Simulation summary

clean cubic TaN(100) in a distorted geometry, Hf atom (bonded to 4 I, and to N of the surface) of intact adsorbed HfI4, θ = 0.65 nm⁻² | r2SCAN ΔSCF on r2SCAN+rVV10 geometries (remark: its lab check passed, but had no case like this; the thin slab distorts; the surface is metastable, as it has a lower form; the slab is probably too thin, so it may be 0.4 eV off; its calibration, in a metal, may not carry over; less sure for a transition metal in a compound) | Hf 4f7/2 binding energy (referenced to the Fermi level, calibrated to one measured line) 15.43 eV
amorphous HfO₂ with 6.7 F atoms/nm², surface Hf atom (bonded to 5 O and F, and to Cl of the adsorbate; 3.2 Å below the adsorbate-free surface's top heavy atom) beside reacted HCl (split into Cl (on Hf) and H (on O)), θ = 0.84 nm⁻² | HSE06 ΔSCF on r2SCAN+rVV10 geometries (remark: its lab check passed, but had no case like this; one small patch, and a learned potential made the glass; the surface is metastable, as it has a lower form; its calibration, in a metal, may not carry over; other products may be lower; less sure for a transition metal in a compound) | BE(Hf 4f7/2) relative to E_vac of the surface prior to adsorption (single-line experimental calibration) 22.41 eV
α-cristobalite SiO2(101) with 4.9 OCH3 per nm², Hf atom (bonded to 4 Cl, and to 2 O of the surface) of intact adsorbed HfCl4, coverage 0.61 per nm² | HSE06 ΔSCF on r2SCAN+rVV10 geometries (remark: its lab check passed, but had no case like this; its calibration, in a metal, may not carry over; less sure for a transition metal in a compound) | BE(Hf 4f7/2) relative to E_vac of the surface prior to adsorption (single-line experimental calibration) 22.03 eV